Simulation summary

We ran HSEsol on Be$_{4}$MgTe$_{5}$ (I$\bar{4}$) and found that its formation energy is -0.57 eV/atom.